Calculated properties

* ZrTe2 (zirconium ditelluride) in P-3m1: LDA N(E) within ~0.2 eV of E_F 0.335 states/eV per atom, average electron speed at the Fermi level 5.580 10⁵ m/s
* WS2 (tungsten disulfide), two-dimensional (2D) nanosheet, +1% biaxial strain in its plane: r²SCAN IP 5.84 eV
* BaMg2S3 in Cmcm: PBE electron band mass 0.33 m_e
* Mo2SeTe3 in P3m1, -1% uniaxial strain along [0001]: rev-vdW-DF2 volume 23.8 Å³ per atom
* LaBi (lanthanum bismuthide) in Fm-3m: r²SCAN (remark: without LO-TO splitting) highest-frequency Γ mode without LO–TO splitting 100 cm-1
* FeCuPdNi in Pmm2: MACE-MPA-0 (machine-learned potential) frequency of the lowest Γ-point optical mode (negative values denote imaginary frequencies) 86.06 cm-1
* Cs3ZnCl5 in I4/mcm, +1.5% uniaxial strain along [100]: revPBE computed min. direct gap 4.724 eV
* ordered Zr0.5Ti0.5Si in Pmc2_1: LAK N(E) within ~0.2 eV of E_F 0.255 states/eV per atom